First-principles data

* HfOs (Pm-3m), (110) surface, 9.1 Å film: DFT-PBEsol work function φ 4.62 eV
* bcc In, (110) face, slab thickness = 13.4 Å: DFT (LDA) work function φ 4.11 eV [measured: In (tetragonal, I4/mmm): work function 4.12 eV]
* CrMoCN (P3m1), (11-20) face, slab thickness = 4.2 Å: DFT-PBE (remark: doubtful) work function φ 4.33 eV
* MoTe2, substitutional As impurity at the Te site in a sheet, with 7.14% arsenic: DFT (r2SCAN) (remark: doubtful) work function φ 5.07 eV
* AgO (P42/mmc), (101) face, slab thickness = 8.3 Å: r²SCAN+D3(BJ) work function φ 5.53 eV
* NiW (P4/mmm), (110) face, slab thickness = 11.2 Å: DFT-PBEsol work function φ 4.48 eV
* Li2MgPb (P63/mmc), (0001) face, slab thickness = 13.0 Å: RPBE (remark: doubtful: the k-mesh, or the interpolation on it, may be too coarse) work function φ 2.79 eV
* vulcanite (CuTe), two-dimensional crystal, 2-layer stack: PBE+D3 work function φ 4.44 eV